Co2Pd [P-3m1], -2% biaxial strain in the (0001) plane / LDA (VWN) / density of states within about 0.2 eV of the Fermi level 0.822 states/eV per atom / mean Fermi velocity 3.974 10⁵ m/s / spin polarisation near the Fermi level -53.98 % / largest spin moment on one atom 1.735 μB
Ni2Ge [P63/mmc], on the lattice of Pt2Ge / AM05 / largest spin moment on one atom 0.000 μB
ordered Si₀.₅Sn₀.₅ [Pm-3m, #221] / GGA-PBEsol (remark: doubtful) / density of states within about 0.2 eV of the Fermi level 0.528 states/eV per atom
Al₂Ga₆NAs₇ [P3m1, #156] / MACE-MPA-0 (machine-learned potential) / bulk modulus 73 GPa
niobium monoxide [Pm-3m, #221], biaxially strained by +2% in the (001) plane, cell otherwise fixed / MACE-MPA-0 (machine-learned potential) / lowest optical phonon at the zone centre (negative if imaginary) 36.05 cm⁻¹
CoMnY [Imma, #74], biaxially strained by -1% in the (001) plane / GGA-PBEsol / net moment 0.8 μB/atom
Zn₂Hg₃Se₂Te₃ [R3m, #160], +2.4% axial strain in the [11-20] direction / GGA-PBE / energy relative to the unstrained cell 2.022 meV/atom / uniaxial stress, positive in tension 0.896 GPa
cubic lead zirconium oxide / r2SCAN+rVV10 (remark: doubtful) / hole mass (harmonic mean over directions) 1.557 m_e